## reaction Ni(tmeda)Cl2* → Ni(CH3N(CH2)CH2CH2N(CH3)CH3)Cl2* + H* on Al/Ni-terminated NiAl(110) precovered with 21.9 Ni per nm², 1.64 nm² cell, tmeda: tetramethylethylenediamine
rev-vdW-DF2 results
remark: this method missed its lab check on clean surfaces' barriers; the program warned about an electronic state; an adsorbed state may be short-lived
transition-state energy relative to the adsorbed reactant: 0.70 eV

## the reaction Ir(EtCp)(cod)* → Ir(cod)* + (EtCp)* on Ir(211) precovered with 1.1 (EtCp) per nm², 1.82 nm² cell, cod: 1,5-cyclooctadiene
r²SCAN+rVV10//rev-vdW-DF2 results
remark: the same calculation in rev-vdW-DF2 missed its lab check on clean surfaces' barriers; the layer rearranges into a higher form than its reference, and a lower one may exist; an adsorbate's ring lies on the surface, and has nearly left its metal; the barrier may be far too high, as the path may not begin at the reactant's lowest pose; the search may have missed a lower arrangement of the layer; the path may rise further; only an estimate, as no saddle converged
transition-state energy relative to the adsorbed reactant: 3.56 eV

## reaction Ru(chd)(CO)3* → Ru(chd)(CO)2* + CO* on Al-terminated RuAl(100) precovered with 4.3 C2H5 per nm², 1.61 nm² cell, chd: 1,3-cyclohexadiene
r²SCAN+rVV10//rev-vdW-DF2 results
remark: the same calculation in rev-vdW-DF2 missed its lab check on clean surfaces' barriers; the saddle has no imaginary mode on a rigid slab; DFT didn't follow the whole path
transition-state energy relative to the adsorbed reactant: 1.24 eV
ETS − E(gas-phase reactant): 0.42 eV
change in transition-state energy from the clean surface, with both energies relative to the gas: 1.32 eV

## Rh(CH2CHCH2)3* dissociation to Rh(CH2CHCH2)2(CH2CHCH)* + H* on O/Rh(211) with 7.9 O atoms/nm², 1.78 nm² cell
optB88-vdW//rev-vdW-DF2 results
remark: the same calculation in rev-vdW-DF2 missed its lab check on clean surfaces' barriers
transition-state energy relative to the adsorbed reactant: 0.49 eV
ETS − E(gas-phase reactant): -1.49 eV